[RPBE at r²SCAN's lattice] zinc-blende TeZn, complex of an aluminum substitutional on zinc and a nitrogen substitutional on tellurium, 0 charge state, C_3v configuration (remark: further local modes may be missing): defect bond length d_Al-N from a single-k-point calculation in the 64-site supercell = 1.882 angstrom